| compound | system | theory | remark | result |
|---|---|---|---|---|
| N_O with added H near the a-Al2O3/a-In3GaZn2O8 interface | 0.1 Å deep in a-In3GaZn2O8, measured from interface 1 | HISS | one site in one model; a metastable level in HSE06; the glass itself may hold the carrier; includes a wider rearrangement of the stack; the same calculation in HSE06 missed its lab check | Fermi level above the amorphous In3GaZn2O8 VBM at which charge states +2 and +1 have equal formation energy 2.99 eV |
| interstitial H in amorphous In-Ga-Zn oxide (In:Ga:Zn = 1:4:1) | 174-atom sample no. 6, Fermi level at the conduction band minimum, against ½H2 | HSE06 (relaxed in HSE06) | a learned potential made the glass; the activation energy is too high, to judge by measurements | formation energy of the most stable site plus percolation barrier for migration, charge +1 0.70 eV |
| monoclinic ZrO2 | O monovacancy next to a substitutional Sc impurity at the Zr site, charge 0, spin 1/2, on the O site with 3 Zr at a mean 2.09 Å, about C1 symmetry, nucleus: O with 4 Zr at 2.11 to 2.28 Å, 4.97 Å from the atom with the most spin | HSE06 | - | smallest-magnitude principal value of the ¹⁷O hyperfine tensor -5.04 MHz; intermediate-magnitude principal value of the ¹⁷O hyperfine tensor -5.16 MHz; principal component of A(¹⁷O) with the largest absolute value -8.71 MHz; core-polarization contribution to the ¹⁷O isotropic hyperfine coupling constant 0.66 MHz |
| reactant complex (RC) of the protolysis MoO2(CH3O)Cl(g) + CH3OH(g) → MoO2(CH3O)2(g) + HCl(g) | total electron spin 0 | ωB97X-D3(BJ) | - | S − ΣS(free reactants) at 298 K, 1 bar -173.5 J/(mol K); Hirshfeld fragment charge (first reactant) -0.20 e |
| amorphous Ga2O3 | O atom (neighbours Ga at 1.83 Å (which has 4 O), Ga at 1.87 Å (4 O), Ga at 1.91 Å (5 O); 3.2 Å from the defect) at an O vacancy (charge +2; the missing O was bonded to 3 Ga; nearest metals Ga at 1.8 Å, Ga at 2.1 Å, Ga at 2.4 Å, Ga at 2.8 Å and Ga at 3.3 Å), 1 eV broadening, energy scale calibrated to ZnO's measured peak | r²SCAN with half a core hole | such values missed their lab check; a learned potential made the glass; the structure isn't a minimum in HSE06; includes a lasting rearrangement of the glass | O K-edge absorption onset at a cross section of 0.25 Mb 533.31 eV; O K-edge XAS centroid (528–548 eV) 539.48 eV; oxygen K-edge absorption peak energy (1st of 2 peaks) 535.1 eV; O K-edge absorption peak energy (2nd of 2 peaks) 536.9 eV |
| clean cubic TaN(100) in a distorted geometry | surface Ta atom (bonded to 5 N, and to Cl of the adsorbate; 0.6 Å below the adsorbate-free surface's top heavy atom; one of 3 alike) beside intact adsorbed SiCl4, areal coverage of 0.65 per square nanometer | RPBE ΔSCF on r²SCAN+rVV10 geometries | its lab check passed, but had no case like this; the thin slab distorts; the surface is metastable, as it has a lower form; partly dissociated, with a bond stretched by over 18%; the slab is probably too thin, so it may be 0.4 eV off; at best metastable, as a reacted form is lower | binding energy offset of the tantalum 4f7/2 photoemission peak from the substrate's own peak -0.15 eV |
| clean Ir(111) | band of the antisymmetric deformation of CH3 bonded to Ga (mixed with the antisymmetric deformation of CH3 bonded to Ir; 4 modes per cell) at the reacting site after the step GaMe3 → GaMe2* + Me*, 1.0 nm² per periodic cell | PBEsol | such values missed their lab check in r2SCAN+rVV10; the product may have lower forms | intensity-weighted average harmonic wavenumber 1349 1/cm |
| the reaction cyclo[C(CH2O)CHCHCHCH]* → cyclo[C(CHO)CHCHCHCH]* + H* on Pt(111) | - | rev-vdW-DF2 | this method missed its lab check | forward barrier Ea,fwd, referenced to the adsorbed reactant 0.35 eV |
| amorphous In-Ga-Zn oxide (In:Ga:Zn = 2:3:1) | O atom (bonded to 1 In and 2 Ga; 3.36 Å from the defect) at an O vacancy (charge 0; the missing O was bonded to 1 In and 2 Ga; nearest metals In at 1.3 Å, Ga at 1.8 Å, Ga at 2.4 Å, In at 3.3 Å and Zn at 3.5 Å) | HSE06 on r²SCAN geometries | such values missed their lab check; a learned potential made the glass | ¹⁷O QCC (C_Q) 4.10 MHz |
| gaseous Ni(EtCp)(HCOO) | - | PBE0-D3(BJ)//ωB97X-D3(BJ) | the singlet is spin-contaminated, so the true gap may be twice this | ΔEST (singlet minus triplet) 26.5 kJ mol⁻¹ |
| IrAl(110)/Pca2_1-Hf0.5Zr0.5O2(001)/IrAl(110) heterostructure under short-circuit boundary conditions | 8 cation layers thick, ordered alloy, CsCl-type IrAl strained to match the film, abrupt interfaces, single domain, polarization relative to cubic fluorite | PBEsol on r²SCAN+rVV10 geometries | the same calculation in r2SCAN+rVV10 missed its lab check; includes any change in the interface's bonding | ΔΦB for electrons (P away from electrode − P toward electrode) -0.28 eV |
| Ge-substituted BP (F-43m, 1.56% Ge occupancy on the B site, 6.7×10²⁰ cm⁻³) | non-SOC calculation, ordered array of neutral impurities, host at its undoped r2SCAN lattice constants | HSE06 on r²SCAN geometries | not checked against measurements | electron–dopant scattering potential (rms matrix element × cell volume) for states 0.69 Å⁻¹ apart and 0.04 eV from the band edge 10 eV Å³ |